First-principles data

crystal & symmetry & case & method & remark & result \\
\hline
zinc-blende GaAs & F-43m & Ge on Ga's site, charge +1 & DFT-HSE06 & - & isotropic on-site force constant of Ge 12.0 eV/Å² \\
zinc-blende aluminum arsenide & - & Ge replacing As (Ge$_{As}$), in the q = -1 charge state & DFT-HSE06 & - & isotropic on-site force constant of Ge 12.1 eV/Å² \\
zinc-blende boron phosphide & F$\bar{4}$3m, cubic & Ge replacing B (Ge$_{B}$), in the q = +1 charge state & DFT-HSE06 & from a small supercell, whose images affect the defect strongly & isotropic on-site force constant of Ge 23.8 eV/Å² \\
wurtzite indium nitride & - & Ge replacing In (Ge$_{In}$), in the q = +1 charge state & DFT-r2SCAN & - & minimum principal value of the onsite force-constant tensor Φ$_{ii}$ of the germanium atom 22.0 eV/Å²; intermediate principal value of the onsite force-constant tensor Φ$_{ii}$ of the germanium atom 22.1 eV/Å²; on-site IFC of Ge (stiffest axis) 22.1 eV/Å² \\
rutile tin dioxide & P4$_2$/mnm, tetragonal & Ge replacing Sn (Ge$_{Sn}$), neutral charge state & DFT-HSE06 & - & minimum principal value of the onsite force-constant tensor Φ$_{ii}$ of the germanium atom 17.8 eV/Å²; intermediate principal value of the onsite force-constant tensor Φ$_{ii}$ of the germanium atom 19.5 eV/Å²; on-site IFC of Ge (stiffest axis) 28.4 eV/Å² \\
zinc-blende InAs & F-43m & Ge on In's site, charge +1 & DFT-r2SCAN & the host's gap nearly or wholly closes in this functional & isotropic on-site force constant of Ge 9.6 eV/Å² \\